| Crystal | Symmetry | Method | La 5d PDOS at E<sub>F</sub> (states/eV/La atom) | La 4f PDOS at E<sub>F</sub> (states/eV/La atom) | Mn 3d PDOS at E<sub>F</sub> (states/eV/Mn atom) | P 3p PDOS at E<sub>F</sub> (states/eV/P atom) |
|---|---|---|---|---|---|---|
| La<sub>2</sub>Mn<sub>12</sub>P<sub>7</sub> | P-6, no. 174 | r²SCAN | 0.51 | 0.11 | 0.68 | 0.086 |